At the LDA level, Te5Se3O16 (Pm) (remark: doubtful: it includes the strain energy of another functional's geometry) shows an energy of mixing from SeO2 and TeO2 in the P42/mbc structure of -7.236 meV/atom.

According to HSE06, Ba2Er2O5 (C2/m) (+0.75% biaxial strain in the (010) plane) has a largest spin moment on one atom of 2.961 μB.